Computed values

We ran HSE06 on r2SCAN geometries on the (111) ISF in cubic Si in Fd-3m, No. 227 (2% biaxial compressive strain in the plane) (remark: not checked against measurements) and found that its fault energy per unit area is 29.3 mJ/m².

When the three-layer twin on (111) in cubic AlAs in F-43m, No. 216 (upper and lower faces combined) is calculated with HSE06 on r2SCAN geometries (remark: not checked against measurements), the fault energy per unit area is 20.6 mJ/m².